Computed values

Compound & Space group & Case & Method & Remark & Result \\
\hline
SiC & No. 186 & Cl_C at the C core of the basal-plane 30° Shockley partial dislocation, 4H polytype, Burgers vector 1/3⟨1-100⟩, line along ⟨11-20⟩, glide plane (0001), core structure: glide set, with its core atoms paired along the line, one defect per 12.3 Å of line & HSE06 on r2SCAN geometries & the same calculation in r2SCAN missed its lab check in Si & dislocation binding energy with the Fermi level at the middle of the band gap, positive if attractive, defect charge +3 in the bulk and +1 at the dislocation core 3.54 eV; segregation energy to the dislocation for charge state +2, sign chosen so that positive means attraction 3.21 eV; segregation energy to the dislocation for charge state +1, sign chosen so that positive means attraction 4.48 eV \\
GaAs & No. 216 & O in an interstitial site at the As core of the perfect 60° dislocation, Burgers vector 1/2⟨110⟩, line along ⟨110⟩, glide plane (111), core structure: glide set, with a 5/7 ring and a single period, one defect per 16.0 Å of line & dielectric-dependent r2SCAN hybrid on r2SCAN geometries & the same calculation in r2SCAN missed its lab check in Si & segregation energy to the dislocation for charge state 0, sign chosen so that positive means attraction 1.09 eV \\